Calculated properties

At the DFT (r2SCAN) level, Sc$_\text{Hf}$-Si$_\text{Hf}$ in m-hafnia (charge -2, C1 symmetry, local vibrational mode: the 2nd highest of 2, mainly a stretch of O-Si) (remark: may lie within the host's longitudinal optical band) shows a share of the mode's kinetic energy (on an O 1.67 Å from the defect's Si) of 0.61, a share of the mode's kinetic energy (on the defect's Si) of 0.19 and a share of the mode's kinetic energy (on an O 1.68 Å from the defect's Si) of 0.02.
At the DFT (r2SCAN) level, B on C's site next to B on Si's site in 3C-SiC (F-43m) (3C polytype, charge +1, C3v symmetry, local vibrational mode: the 2nd highest of 2, mostly of atoms other than the defect's B and B, 2-fold degenerate, in a phonon gap) (remark: may depend on the cell's size and k-points) shows a share of the mode's kinetic energy (on a C 1.64 Å from the defect's B) of 0.20, a share of the mode's kinetic energy (on a C 1.65 Å from the defect's B, the higher in share of 2 such) of 0.20, a share of the mode's kinetic energy (on a C 1.65 Å from the defect's B, the lower in share of 2 such) of 0.20 and a share of the mode's kinetic energy (on the defect's B nearest to C) of 0.09.
According to DFT (r2SCAN), a B$_\text{Ga}$ center in GaN (gallium(III) nitride) (charge +1, C3v symmetry, local vibrational mode: the 3rd highest of 6, mostly of atoms other than the defect's B, in a phonon gap) has a share of the mode's kinetic energy (on an N 1.53 Å from the defect's B, the higher in share of 2 such) of 0.32, a share of the mode's kinetic energy (on an N 1.53 Å from the defect's B, the lower in share of 2 such) of 0.30 and a share of the mode's kinetic energy (on an N 1.54 Å from the defect's B) of 0.30.